First-principles data

crystal & system & method & remark & C_Q (e²qQ/h) of ⁶⁷Zn [MHz] & asymmetry parameter η of the electric field gradient tensor \\
\hline
am-InGaZnO4 & Zn atom (bonded to 5 O; 3.98 Å from the defect) at interstitial H (charge -1; as a hydroxyl; nearest metals In at 2.5 Å, Ga at 2.6 Å, Ga at 2.7 Å, In at 2.8 Å and Ga at 2.9 Å) & r²SCAN & such values missed their lab check; a learned potential made the glass; metals trap two of the electrons, and in HSE06 such forms are almost never as stable as charge +1; the sign means little, as η is near 1 & 40.1 & 0.98 \\